DFT results

Sr2Cd2SiGe in P4mm by r2SCAN (remark: without LO-TO splitting) -> top optical phonon 223 cm-1
B-ditantalum pentoxide by r2SCAN -> theoretical band gap 3.67 eV; vs experiment: Ta2O5 (phase not stated): band gap 4.0 eV
ordered Zn0.2Cd0.8S0.2Se0.8 in #44, [100], [010] shear strain component = +4.5% by MACE-MPA-0 (machine-learned potential) (remark: without LO-TO splitting) -> top optical phonon 256 cm-1
MgTe (magnesium telluride) in #225 by DD-PBE0 -> theoretical band gap 0.96 eV; vs experiment: MgTe (phase not stated): band gap 3.6 eV
SrCa4CdS6 in #12, lattice parameters set to SrCa4CdSe6 values by HSE06 -> mean distance to the nearest neighbour 2.901 Å, mean distance from the S site to its 6 nearest neighbours 2.982 Å
Ta2Au in #140 by PET-OMat-S (machine-learned potential) -> energy of formation 0.12 eV/atom
Pb2BiNbO6 in C2/m by r2SCAN+rVV10 -> energy of formation -1.87 eV/atom
Mg3MoAs4 in #31 by vdW-DF2 -> energy of formation -0.40 eV/atom
HfTi2IrAu2Al3 in #38 by PBEsol+DMFT -> theoretical band gap 0.00 eV
K4Li4Se3S in I4mm by HSE06@PBE -> theoretical band gap 3.72 eV
Al7As6Sb in #160 by r2SCAN50+SOC -> theoretical band gap 2.84 eV
Tl2CdZnF6 in P4/mmm, +2.4% biaxial strain in the (001) plane by r2SCAN -> strain normal to the (001) plane -1.696 %
OsGa3 in P42/mnm, +2.4% biaxial strain in the (001) plane by Hartree-Fock+SOC -> theoretical band gap 5.49 eV
KTaF6 (potassium hexafluorotantalate(V)) in #132, lattice parameters set to AgTaF6 values by PBEsol -> lowest optical phonon at the zone centre (negative if imaginary) -65.52 cm⁻¹, mean electronic relative permittivity 2.220, long-wavelength refractive index (mean over directions) 1.490, birefringence (extraordinary less ordinary index) 0.009
LaHgHfSb3 in #11 by r2SCAN+D3(BJ) -> volume 27.0 Å³/atom
Zr2TiS3H3Cl3 in #8 by rVV10 -> energy of formation -1.36 eV/atom
ordered Sr0.5Ca0.5IBr in #2 by PBEsol -> static permittivity 8.0
4H-stannic sulfide in #186, P = 4.5 GPa by r2SCAN+rVV10 -> theoretical smallest direct gap 1.684 eV; vs experiment: SnS2 (CdI2 type (C6), P-3m1) at ambient pressure: smallest direct gap 2.88 eV (direct transition, optical absorption)
ordered Sc0.25Ga0.5Al0.25N in #10, lattice parameters set to ScIn2AlN4 values by AM05 -> theoretical band gap 0.76 eV
Te2Se in R3m, +2.4% biaxial strain in the (0001) plane by r2SCAN+D3(BJ) -> lattice constant a 4.161 Å, lattice constant c 18.98 Å, density 5.851 g/cm³, mean distance to the nearest neighbour 2.915 Å, shortest distance from Te to its first shell of neighbours 2.862 Å, longest distance from Te to its first shell of neighbours 3.021 Å
Ca2SiO4 (calcium orthosilicate) in #70 by rigid-ion Morse (force field) -> shear modulus (Hill average) 43.13 GPa, Young's modulus (Hill average) 113.2 GPa, Poisson's ratio (Hill average) 0.312, longitudinal speed of sound in a polycrystal 7.198 km/s, transverse speed of sound in a polycrystal 3.760 km/s, elastic Debye temperature 527.4 K; vs experiment: Ca2SiO4 (phase not stated): Young's modulus 140 GPa
CuC4N2H4Cl2 in #12, P = 6 GPa by vdW-DF2 -> lowest optical phonon at the zone centre (negative if imaginary) 112.2 cm⁻¹
K4IBrCl2F4 in Amm2 by SevenNet-0 (machine-learned potential) -> transverse speed of sound in a polycrystal 1.184 km/s, elastic Debye temperature 135.6 K
MgZn2F6 in #162, P = 16 GPa by PBEsol -> lowest optical phonon at the zone centre (negative if imaginary) 20.97 cm⁻¹, mean electronic relative permittivity 2.448, long-wavelength refractive index (mean over directions) 1.565
Li2ZnBrCl3 in #8 by vdW-DF-cx -> energy of formation -1.60 eV/atom
BaMgAg2V2O8 in #147, under uniaxial strain of +1.5% in the [1-100] direction by HSE06 -> mean transverse strain -0.516 %
Hf2ZrVZn2Ga2 in C222 by r2SCAN -> theoretical band gap 0.00 eV
Sc2InGaN4 in R-3m by MS1 -> volume 11.3 Å³/atom
MgAs2 in #98 by PBEsol on HSE06 bands+SOC -> electron mobility at 300 K (mean over directions) 836.7 cm²/(V s), electron mobility at 300 K (in the basal plane) 754.8 cm²/(V s), electron mobility at 300 K (along c) 1001 cm²/(V s), hole mobility at 300 K (mean over directions) 216.7 cm²/(V s), hole mobility at 300 K (in the basal plane) 159.8 cm²/(V s), hole mobility at 300 K (along c) 330.7 cm²/(V s)
WPd3 in #194 by MACE-MPA-0 (machine-learned potential) (remark: without LO-TO splitting) -> top optical phonon 230 cm-1
CaAgF4 in #140 by PBEsol -> bulk modulus 77 GPa
ZnAl2SeTe3 in #1, under uniaxial strain of -0.75% in the [001] direction by r2SCAN -> longest distance from Te to its first shell of neighbours 2.663 Å, mean transverse strain 0.193 %